First-principles data

| Formula | Theory | Remark | Adatom adsorption energy E_ads (gas-phase atom as zero, negative if bound) [eV] |
|---|---|---|---|
| a single Pt adatom on two layers of pseudomorphic Ru on Pt(111) | RPBE | the same calculation in r2SCAN+rVV10 missed its lab check on metal adatoms; the added element's arrangement is assumed | -4.723 |
| single Co adatom atop a coherently strained Cu monolayer on Co(0001) | RPBE | the same calculation in r2SCAN+rVV10 missed its lab check on metal adatoms; the added element's arrangement is assumed | -2.490 |
| one adsorbed H atom on an Cu(100) substrate | PBEsol | not checked against measurements | -2.686 |
| isolated Rh adatom on Rh(111) with 0.25 ML of Ti substituted into the surface layer | r2SCAN+rVV10 | this method missed its lab check on metal adatoms; the program warned about an electronic state; the slab's magnetism may be an artefact; the added element's arrangement is assumed | -4.845 |
| single W adatom atop a coherently strained Ta monolayer on W(110) | RPBE | the same calculation in r2SCAN+rVV10 missed its lab check on metal adatoms; the added element's arrangement is assumed | -5.472 |
| a single Ru adatom on two layers of pseudomorphic Ag on Mo(110) | RPBE | the same calculation in r2SCAN+rVV10 missed its lab check on metal adatoms; the added element's arrangement is assumed | -2.331 |
| single H adatom on clean tetragonal W2N(001) (β-Mo2N structure) | r2SCAN+rVV10 | not checked against measurements; the slab's magnetism may be an artefact; the surface is metastable, as it has a lower form | -3.079 |
| one adsorbed Ce atom on an Ag(111) substrate | RPBE | the same calculation in r2SCAN+rVV10 missed its lab check on metal adatoms | -2.619 |
| single Cu adatom on 4H-SiC(0001), with one H on each top Si atom | rev-vdW-DF2 | the same calculation in r2SCAN+rVV10 missed its lab check on metal adatoms | -0.505 |
| a single Cu adatom on bare wurtzite ZnO(10-10) | rev-vdW-DF2 | the same calculation in r2SCAN+rVV10 missed its lab check on metal adatoms | -1.789 |
| a single Co adatom on Si(100)-(2×1), with one H on each dimer atom | HSE06+D3(BJ)//r2SCAN+rVV10 | the same calculation in r2SCAN+rVV10 missed its lab check on metal adatoms; it lies within the top layers, so is no ordinary adatom | -2.085 |
| single Mn adatom on monolayer WSe2 | PBEsol | the same calculation in r2SCAN+rVV10 missed its lab check on metal adatoms | -0.799 |
| single copper atom supported on bare α-Al2O3(0001) | PBEsol | the same calculation in r2SCAN+rVV10 missed its lab check on metal adatoms | -1.204 |
| adsorbed O monomer on graphene | PBEsol | not checked against measurements | -2.579 |
| Ni_1 on clean GaN(10-10) | r2SCAN+rVV10 | this method missed its lab check on metal adatoms; functionals disagree on its spin | -2.781 |
| isolated Au adatom on clean β-Mo2N(001) | r2SCAN+rVV10 | this method missed its lab check on metal adatoms; the slab's magnetism may be an artefact | -3.983 |
| one adsorbed Au atom on an Ru(0001) substrate | r2SCAN+rVV10 | this method missed its lab check on metal adatoms; the program warned about an electronic state | -3.760 |
| one adsorbed Rh atom on an Ir(110) substrate | RPBE | the same calculation in r2SCAN+rVV10 missed its lab check on metal adatoms | -5.002 |
| a single Cu adatom on TiN(111), with a full layer of NH in the places of the next N | rev-vdW-DF2 | the same calculation in r2SCAN+rVV10 missed its lab check on metal adatoms; an idealized termination | -1.785 |
| Ir_1 on clean MgO(100) | PBEsol | the same calculation in r2SCAN+rVV10 missed its lab check on metal adatoms | -2.415 |
| single Cu adatom on bare CoSi2(111), ending in a Si-Co-Si trilayer | r2SCAN+rVV10 | this method missed its lab check on metal adatoms | -4.781 |
| one adsorbed Ru atom on an Nb(100) substrate | RPBE | the same calculation in r2SCAN+rVV10 missed its lab check on metal adatoms | -6.886 |
| isolated Al adatom on clean, distorted cubic TaN(100) | rev-vdW-DF2 | the same calculation in r2SCAN+rVV10 missed its lab check on metal adatoms; a soft, vacancy-free slab, unlike the real crystal | -3.084 |
| lone Mo atom adsorbed on Ti(0001) with both in-plane lattice constants expanded by 1.5% | r2SCAN+rVV10 | this method missed its lab check on metal adatoms; functionals disagree on its spin | -3.982 |
| single Cu adatom on Ir-substituted Ta(110) (Ir in 1/4 of the top layer) | PBEsol | the same calculation in r2SCAN+rVV10 missed its lab check on metal adatoms; the added element's arrangement is assumed | -3.860 |
| Pt/NiSi(010) (single adatom, clean surface, Pnma setting with b shortest) | RPBE | the same calculation in r2SCAN+rVV10 missed its lab check on metal adatoms; the thin slab distorts; the surface is metastable, as it has a lower form | -5.848 |
| one adsorbed Ti atom on an Al(111) substrate | RPBE | the same calculation in r2SCAN+rVV10 missed its lab check on metal adatoms | -2.966 |